formula & symmetry & case & functional & result \\
\hline
2H-LiNbS$_{2}$ & - & conduction-band electrons & HSE06 with spin–orbit coupling & absolute Seebeck coefficient S(T = 600 K) at doping level N = 1e+18 cm⁻³ -670 uV/K; absolute Seebeck coefficient S(T = 600 K) at doping level N = 1e+19 cm⁻³ -473 uV/K; absolute Seebeck coefficient S(T = 600 K) at doping level N = 1e+20 cm⁻³ -279 uV/K; absolute Seebeck coefficient S(T = 600 K) at doping level N = 1e+21 cm⁻³ -116 uV/K \\
NaI·2H$_{2}$O & P-1, no. 2 & hole transport & HSE06 with spin–orbit coupling & absolute Seebeck coefficient S(T = 600 K) at doping level N = 1e+18 cm⁻³ 775 uV/K; absolute Seebeck coefficient S(T = 600 K) at doping level N = 1e+19 cm⁻³ 576 uV/K; absolute Seebeck coefficient S(T = 600 K) at doping level N = 1e+20 cm⁻³ 378 uV/K; absolute Seebeck coefficient S(T = 600 K) at doping level N = 1e+21 cm⁻³ 175 uV/K \\
Ho(OH)$_{2}$Cl & P2$_{1}$/m, no. 11 & - & DFT-r2SCAN & temperature coefficient of the conduction band edge at 300 K (fixed lattice) -0.24 meV/K; fixed-lattice zero-point renormalisation of the conduction band edge -165 meV; CB edge energy shift ΔE$_{c}$ at 300 K excluding lattice expansion -204 meV \\
GaAlSe3 & Cc & - & r2SCAN+rVV10 and r2SCAN & elastic constant C$_{46}$ -9.3 GPa \\